Computed values

Formula  Symmetry  Case  Functional  Result
Ra2BaSr3Se6  Cm  -  PET-MAD-S 1.6 (machine-learned potential)  cell volume per atom 34.7 Å3/atom
Y2Ir2Zn  #71  -  r2SCAN meta-GGA  electron-phonon resistivity at 300 K 30.0 micro-ohm cm
CsLaMo2O8  #164  -  DFT (PBEsol)  total (electronic + ionic) dielectric constant 8.4
Be2Zn2TeSe3  #6  under biaxial strain of +2% in the (100) plane  DFT (PBEsol)  total (electronic + ionic) dielectric constant 9.7